Computed values

- NH$_3$-covered Si/Ti-terminated Ti$_5$Si$_3$(0001), slab area 1.44 × 10⁻¹⁴ cm² per cell: rev-vdW-DF2 (remark: not checked against measurements) mean adsorption energy (per adsorbate, negative for favorable adsorption) at a surface density of 6.3 nm⁻² -0.91 eV
- C$_6$H$_6$/C54-TiSi$_2$(131) adlayer (Si/Ti-terminated substrate, axes a < b < c), slab area 1.84 × 10⁻¹⁴ cm² per cell: optB88-vdW//rev-vdW-DF2 (remark: not checked against measurements) mean adsorption energy (per adsorbate, negative for favorable adsorption) at a surface density of 0.5 nm⁻² -1.43 eV, mean adsorption energy (per adsorbate, negative for favorable adsorption) at a surface density of 1.1 nm⁻² -1.41 eV, mean adsorption energy (per adsorbate, negative for favorable adsorption) at a surface density of 1.6 nm⁻² -1.23 eV, mean adsorption energy (per adsorbate, negative for favorable adsorption) at a surface density of 2.2 nm⁻² -1.12 eV, mean adsorption energy (per adsorbate, negative for favorable adsorption) at a surface density of 2.7 nm⁻² -1.05 eV
- CO-covered Ni/Si-terminated NiSi(111), slab area 1.16 × 10⁻¹⁴ cm² per cell: r2SCAN+rVV10//rev-vdW-DF2 (remark: not checked against measurements; the surface itself rearranges; at best metastable in rev-vdW-DF2; a forced packing, past saturation) mean adsorption energy (per adsorbate, negative for favorable adsorption) at a surface density of 12.1 nm⁻² -0.67 eV
- tetragonal WSi$_2$(112) slab with Si termination and a CO adsorbate layer, slab area 1.24 × 10⁻¹⁴ cm² per cell: optB88-vdW//rev-vdW-DF2 (remark: not checked against measurements; at best metastable in rev-vdW-DF2; lies above a mixture of thinner and denser layers in rev-vdW-DF2) mean adsorption energy (per adsorbate, negative for favorable adsorption) at a surface density of 3.2 nm⁻² -0.72 eV
- an adlayer of AlCl on Ru(0001), 1.02 nm² cell: RPBE//rev-vdW-DF2 (remark: not checked against measurements; the surface itself rearranges) mean adsorption energy (per adsorbate, negative for favorable adsorption) at a surface density of 12.8 nm⁻² -1.89 eV
- NO(ads) on Ir(111), slab area 1.03 × 10⁻¹⁴ cm² per cell: rev-vdW-DF2 mean adsorption energy (per adsorbate, negative for favorable adsorption) at a surface density of 1.0 nm⁻² -2.24 eV, mean adsorption energy (per adsorbate, negative for favorable adsorption) at a surface density of 3.9 nm⁻² -2.16 eV, mean adsorption energy (per adsorbate, negative for favorable adsorption) at a surface density of 5.8 nm⁻² -2.14 eV, mean adsorption energy (per adsorbate, negative for favorable adsorption) at a surface density of 7.8 nm⁻² -2.12 eV, mean adsorption energy (per adsorbate, negative for favorable adsorption) at a surface density of 9.7 nm⁻² -2.09 eV, mean adsorption energy (per adsorbate, negative for favorable adsorption) at a surface density of 11.6 nm⁻² -2.07 eV
- overlayer of NO on the Si-terminated hexagonal MoSi$_2$(10$\bar{1}$1) surface, slab area 1.07 × 10⁻¹⁴ cm² per cell: r2SCAN+rVV10//rev-vdW-DF2 (remark: not checked against measurements; the surface itself rearranges; at best metastable in rev-vdW-DF2) mean adsorption energy (per adsorbate, negative for favorable adsorption) at a surface density of 7.5 nm⁻² -2.02 eV, mean adsorption energy (per adsorbate, negative for favorable adsorption) at a surface density of 9.4 nm⁻² -1.88 eV
- PF$_3$-covered Co/Si-terminated CoSi$_2$(110), slab area 1.21 × 10⁻¹⁴ cm² per cell: rev-vdW-DF2 (remark: not checked against measurements) mean adsorption energy (per adsorbate, negative for favorable adsorption) at a surface density of 0.8 nm⁻² -1.46 eV, mean adsorption energy (per adsorbate, negative for favorable adsorption) at a surface density of 1.6 nm⁻² -1.48 eV, mean adsorption energy (per adsorbate, negative for favorable adsorption) at a surface density of 2.5 nm⁻² -1.48 eV, mean adsorption energy (per adsorbate, negative for favorable adsorption) at a surface density of 3.3 nm⁻² -1.49 eV, mean adsorption energy (per adsorbate, negative for favorable adsorption) at a surface density of 4.1 nm⁻² -1.39 eV, mean adsorption energy (per adsorbate, negative for favorable adsorption) at a surface density of 4.9 nm⁻² -1.31 eV